Simulation summary

Crystal	Space group	Case	Theory	Remark	Result
beta-Si₃N₄	-	interstitial hydrogen atom next to substitutional boron on the silicon site, charge-state-specific ground-state geometry	DFT-HSE06	not checked against measurements	relaxation volume in charge state 0 -1.5 Å³; rate of change of formation energy with (001) in-plane biaxial tensile strain at charge 0 -65 meV/%; lowest slope of formation energy vs. tensile strain among defect orientations, uniaxial stress along [100], charge 0 -59 meV/%; strain derivative of the defect formation energy for uniaxial stress along [100] (tensile strain positive), charge state 0, maximum over defect orientations 46 meV/%
gas-phase dissociative electron attachment e⁻ + Ti(MeCp)Br3 → TiBr3⁻ + MeCp	-	-	ωB97M-V//ωB97X-D3(BJ)	not checked against measurements; far from the other functionals	thermochemical threshold E_th(0 K) 0.58 eV
an extra Sb atom in amorphous Si3N4	-	charge +1, Fermi level at mid-gap, mean over cells' lowest sites	DFT-r2SCAN	not checked against measurements; a learned potential made the glass; the guest binds to a flaw of the glass in some cells	solution energy with bulk antimony as the reference state 3.49 eV; insertion energy relative to an isolated Sb atom 0.95 eV
amorphous HfO2 with 6.7 OH per nm²	-	reaction O-H* + Ru(tmm)(CO)3 → O-Ru(CO)3(tmm·H)* (Ru(tmm)(CO)3 = tricarbonyl(trimethylenemethane)ruthenium) at a full inhibitor layer of trimethoxy(propyl)silane (bound by Si(nPr)(OMe)3 + H* → SiC5H13O2* + CH4O; 2.5 per nm²), less one molecule per cell,, 1.19 nm² cell	HSE06-D3(BJ)//r²SCAN+rVV10	not checked against measurements; one patch of a glass that a learned potential made	ΔE‡ relative to the separated reactants 1.01 eV; transition-state energy relative to the adsorbed state 1.76 eV; change in transition-state energy due to the inhibitor (inhibited − uninhibited, most favorable site on each) 0.61 eV
*SiF₂I₂ → *SiFI₂ + *F on NiSi₂(111) (Si-terminated)	-	-	rev-vdW-DF2	not checked against measurements	energy of reaction with all species adsorbed separately -0.88 eV
XeF₂ on Si(110) terminated by one H atom per surface Si atom	-	coverage 0.80 × 10¹⁴ cm⁻², molecular state	r²SCAN+rVV10	at best metastable, as a reacted form is lower in r2SCAN+rVV10	adsorption-induced deformation energy of the surface 0.00 eV; energy cost of distorting the adsorbate from its free geometry to its adsorbed geometry 0.00 eV; interaction energy of the deformed adsorbate and surface -0.23 eV; non-local van der Waals contribution to the adsorption energy -0.14 eV; adsorption ΔZPE 0.01 eV; top harmonic vibrational wavenumber of the adsorbate 538 cm⁻¹
amorphous oxide with a metal composition of In:Ga:Zn = 2:1:3	-	In atom (bonded to 6 O at 2.08 to 2.43 Å), quenched structure 1, no defects	r²SCAN with semicore states	such values missed their lab check, which had only other elements; a learned potential made the glass	¹¹⁵In quadrupolar coupling constant C_Q -225 MHz
wurtzite AlN	-	interstitial oxygen atom, charge -2, C3v symmetry, further mode above the host's phonon bands: the highest of 3, largest on an N with 4 Al as neighbours	DFT-r2SCAN	-	ν_harm 953 cm⁻¹
diamond (C)	-	native carbon interstitial, charge -1, spin 1/2, about C2v symmetry, nucleus: C with 4 C at 1.50 to 1.55 Å, 3.53 Å from the atom with the most spin, mean of 4 alike	DFT-HSE06	-	smallest-magnitude principal component of the carbon-13 HFC tensor 10.7 MHz; ¹³C hyperfine tensor eigenvalue with the second-largest absolute value 10.9 MHz; largest-magnitude principal value of the ¹³C hyperfine tensor 14.5 MHz; part of the ¹³C hyperfine constant a_iso due to core-electron spin polarization -0.76 MHz
Cl-atom loss on electron ionization of gaseous ZrHCl₃ (products: ZrHCl₂⁺ + Cl + 2 e⁻)	-	-	r²SCAN-D4//ωB97X-D3(BJ)	not checked against measurements	thermochemical threshold E_th(0 K) 12.72 eV
WSi₂	I4/mmm, tetragonal	C11b-type structure, fully relaxed shear deformation in the (013)[100] system	DFT-r2SCAN	-	separation of the tungsten–silicon neighbours most extended by the load when sheared to 17.5% strain 2.921 Å; separation of the tungsten–silicon neighbours most extended by the load when sheared to 19% strain 2.974 Å; separation of the tungsten–silicon neighbours most extended by the load when sheared to 21% strain 3.051 Å; separation of the tungsten–silicon neighbours most extended by the load when sheared to 24.5% strain 3.251 Å
amorphous Al2O3 with 7.2 OH per nm²	-	reaction O-[C3H9Si]* + Hf(NMe2)4 → O-Hf(NMe2)3* + [C3H9Si]NMe2 (Hf(NMe2)4 = tetrakis(dimethylamido)hafnium) at a full inhibitor layer of (dimethylamino)trimethylsilane (bound by SiMe3(NMe2) + H* → SiC3H9* + C2H7N; 2.7 per nm²), less one molecule per cell,, 1.11 nm² cell, gas at 10 Pa	transition-state theory on r²SCAN+rVV10	not checked against measurements; one patch of a glass that a learned potential made; the slab has a lower form; with estimated vibrations	log10 of net reaction events per site per second at 150 °C, disregarding competing reactions -8.8; log10 of net reaction events per site per second at 250 °C, disregarding competing reactions -8.4; log10 of net reaction events per site per second at 350 °C, disregarding competing reactions -8.1
a free-standing (010) film of 6 cation layers cut from monoclinic (P21/c) Hf0.5Zr0.5O2	-	Hf and Zr in alternate planes, at -3% biaxial strain, bare	one-shot HSE06 on r²SCAN+rVV10 orbitals and geometries	not checked against measurements; the k-mesh can miss a band edge	E_vac − E_CBM(bulk) at the surface with the higher vacuum level 3.51 eV; bulk-referenced electron affinity (lower-vacuum-level side) 3.47 eV
amorphous oxide with a metal composition of In:Ga:Zn = 1:4:1	-	O atom (bonded to 2 In, 1 Ga and 1 Zn; to 2 In and 1 Ga without the defect; 3.36 Å from the defect) at interstitial H (charge -1; as a hydroxyl; nearest metals Ga at 2.4 Å, Ga at 2.5 Å, In at 2.6 Å, Ga at 2.7 Å and In at 2.9 Å)	DFT-r2SCAN	such values missed their lab check; a learned potential made the glass; metals trap two of the electrons, and in HSE06 such forms are almost never as stable as charge +1; includes a lasting rearrangement of the glass; the sign means little, as η is near 1	C_Q(¹⁷O) 2.87 MHz; quadrupolar asymmetry parameter η_Q 0.93
CHC* → C2* + H* on the Ni/Si-terminated NiSi(010) surface (lattice parameters b < a < c)	-	-	harmonic transition-state theory on optB88-vdW//rev-vdW-DF2	the same calculation in rev-vdW-DF2 missed its lab check on barriers; the surface itself rearranges	base-10 logarithm of the forward reaction rate constant in s⁻¹ at 200 °C 3.5; base-10 logarithm of the forward reaction rate constant in s⁻¹ at 300 °C 5.3; base-10 logarithm of the forward reaction rate constant in s⁻¹ at 400 °C 6.5; log10 of the site-normalized backward rate constant in s⁻¹ at unit coverages, 300 °C 6.8
Mn segregant at the O-terminated Cu(111)/SiO₂(0001) coincidence interface (SiO₂ as α-quartz)	-	substitution at the most open Cu site, coverage one solute per 0.66 nm², 4 and 1 surface cells matched, relative rotation 0°, SiO₂ strained 2.8% and 2.8%	DFT-r2SCAN	not checked against measurements; an idealized interface, with no sites tried inside the SiO2	solute segregation energy, referenced to a substitutional site in bulk Cu (negative values favour segregation) -1.20 eV
isolated Mo adatom on Cu(111) whose top layer contains Ge at a fraction of 1/4	-	-	r²SCAN+rVV10	not checked against measurements; the added element's arrangement is assumed	minimum activation energy for surface diffusion by hopping 0.069 eV
Y₃Cu₄Si₄	Immm, orthorhombic	r2SCAN-relaxed structure, a < b < c	HSE06 + Boltzmann transport with a constant relaxation time	the same calculation in r2SCAN missed its lab check on Hall coefficients for a constant mean free path; so anisotropic that a polycrystal's value can lie far from the mean	ordinary Hall coefficient R_0 at 295 K in a weak field parallel to a (negative for electron-like carriers) 4.46 ×10⁻¹⁰ m³/C; normal Hall coefficient at 295 K (low field along b, negative for n-type conduction) 1.62 ×10⁻¹⁰ m³/C; ordinary Hall coefficient R_0 in the low-field limit (T = 295 K, H ∥ c, negative for electrons) 9.50 ×10⁻¹⁰ m³/C; 295 K ordinary Hall coeff. (low field, avg. over directions, − for electrons, + for holes) 5.19 ×10⁻¹⁰ m³/C
Mo adatom on free-standing O-doped 1H-MoTe₂ monolayer (one upper-face Te replaced by O)	-	-	rev-vdW-DF2 on r²SCAN+rVV10 geometries	not checked against measurements	out-of-plane migration barrier through the layer, starting at the deepest site 3.96 eV
clean Mo(110) surface	-	tricarbonyl(trimethylenemethane)ruthenium adsorbed on a full inhibitor layer of trimethoxy(propyl)silane (bound by Si(nPr)(OMe)3 → SiC5H13O2* + CH2O* + ½ H2; 2.0 per nm²), less one molecule per cell,, A = 1.54 nm² per cell	r²SCAN+rVV10	the adsorbed molecule has taken so much charge that it has all but reacted	d(O_ads–Mo_surf), shortest 2.09 Å; d(C_ads–Mo_surf), shortest 2.09 Å; z(Ru, precursor) − z(top heavy atom, undisturbed layer) -3.0 Å; Bader net charge of the adsorbate -3.28 e
gaseous BiI3	-	name: bismuth triiodide	ωB97X-D3(BJ)	-	centre-to-ligand Bi–I distance 2.733 Å; angle between two Bi–I bonds 98 deg
C on Si's site near the interface of SiO2 on the polar faces of 4H-SiC	-	0.8 Å into the 4H-SiC from interface 1, the Si face, (0001), of 4H-SiC against SiO2, at a site bonded to 3 C + 1 O	DFT-HSE06	one site in one model; not converged with the cell's size; this method missed its lab check	effective U for charge state -1 -0.04 eV
reaction CH3CH* → CH2CH* + H* on Si-terminated ZrSi2(021) (axes c < a < b)	-	-	r²SCAN+rVV10//rev-vdW-DF2	the same calculation in rev-vdW-DF2 missed its lab check	barrier height from the adsorbed reactant to the transition state 0.51 eV
pristine RuAl (110) facet	-	surface Ru atom (bonded to H, 6 Al and 4 Ru, and to C of the adsorbate; 0.1 Å above the adsorbate-free surface's top heavy atom; one of 2 alike) beside intact adsorbed MgCp2, θ = 1.00 nm⁻²	r²SCAN ΔSCF on r²SCAN+rVV10 geometries	its lab check passed, but had no case like this; partly dissociated, with a bond stretched by over 18%; at best metastable, as a reacted form is lower	Ru 3d5/2 CLS relative to the substrate component 0.03 eV; initial-state Ru 3d5/2 chemical shift referenced to the substrate signal 0.09 eV; final-state contribution to the Ru 3d5/2 core-level shift relative to the substrate peak -0.06 eV
NO on Ir(111)	-	in-plane cell area 1.03 nm²	rev-vdW-DF2	-	Φ at 15.5 adsorbates per nm² 5.42 eV; average Bader charge per adsorbate at a coverage of 15.5 nm⁻² -0.29 e
SiCl* + H* → HCl* + Si* step on the Si-terminated (10-12) facet of NbSi₂	-	-	RPBE//rev-vdW-DF2	-	energy barrier measured from the isolated adsorbed reactants 1.84 eV
Ru(C6H6)(chd) adsorbed on Ru(0001) precovered with 5.0 O per nm²	-	1.59 nm² cell, chd: 1,3-cyclohexadiene	rev-vdW-DF2	-	net QTAIM charge on the adsorbate 0.18 e; adsorption-induced work function shift Δφ -1.39 eV; top harmonic vibrational frequency of the adsorbed species 3108 cm⁻¹
silylation channel of the gas-phase MoO₂Cl₂ + Si₂Cl₆ reaction leading to MoO₂(SiCl₃)Cl + SiCl₄	-	-	PBE0-D3(BJ)//ωB97X-D3(BJ)	not checked against measurements	enthalpy of the singlet transition state relative to the separated reactants at 298 K 213.9 kJ/mol
vacancy-compensated Gd-doped Pca2₁ HfO₂, Gd on 6.25% of cation sites and vacancies on 1.56% of O sites	-	(111) layer strained biaxially by -2%, random alloy modelled by a single Hf₃₀Gd₂O₆₃ SQS, no domain walls, long axis as 1 and polarization direction as 3, fluorite taken as the nonpolar reference	DFT-r2SCAN	not checked against measurements	C11 410 GPa; C22 407 GPa; C33 403 GPa; C23 140 GPa; C13 135 GPa; C12 170 GPa
(101) surface of α-cristobalite SiO₂ bearing 2.4 trimethylsiloxy and 2.4 OH groups per nm²	-	etch step (*O)Si(CH3)3 + H2O(g) → (*O)Si(CH3)2(OH) + CH4(g) (H2O replacing CH3), surface area of 1.63 nm² per cell	transition-state theory on RPBE//r²SCAN+rVV10	r2SCAN+rVV10 missed its lab check on barriers	base-10 logarithm of the forward rate per unoccupied site in s⁻¹, from the gas at 1 Torr, 250 °C -18.5; base-10 logarithm of the forward rate per unoccupied site in s⁻¹, from the gas at 1 Torr, 600 °C -10.2
gas-phase reaction Si(nPr)Cl3 + NH3 → SiCl3(NH2) + C3H8	-	-	transition-state theory on CCSD(T)//PBE0-D3(BJ)	not checked against measurements; the barrier from the reactants' complex may be much higher	log10 of the pseudo-first-order rate constant in s⁻¹ at 100 Pa of co-reactant and 200 °C -21.7; log10 of the pseudo-first-order rate constant in s⁻¹ at 100 Pa of co-reactant and 300 °C -17.5; log10 of the pseudo-first-order rate constant in s⁻¹ at 100 Pa of co-reactant and 400 °C -14.5
w-AlN:La with La at 16.7% of cation sites	-	(0001)-oriented film at +1% epitaxial strain, biaxial, one Al₄₀La₈N₄₈ special quasirandom structure, uniform switching through the hexagonal layered (h-BN-type) phase	HSE06 on r²SCAN+rVV10 geometries	-	computed E_gap (at the transition state) 3.20 eV